1. ZrNbCN (P4/mmm), spin-orbit: if heavy: r2SCAN with the coupling to phonons Sommerfeld constant from r2SCAN with any spin-orbit coupling correction included 6.81 mJ/(mol K²)